First-principles data

At the MACE-MPA-0 (machine-learned potential) level, trigonal Ga2AgAu2Y (P-3m1) shows a shear modulus (VRH average) of 26.46 GPa, an E_Hill of 71.87 GPa, an elastic stiffness c11 of 148.6 GPa, an elastic stiffness c12 of 83.16 GPa, an elastic stiffness c13 of 57.61 GPa and an elastic stiffness c33 of 97.24 GPa.
At the HSE06 level, trigonal CMo2 (P-3m1) (+1.5% biaxial strain in the (10-10) plane) (remark: without LO-TO splitting) shows a highest phonon wavenumber at q = 0 (without LO–TO splitting) of 634 cm-1.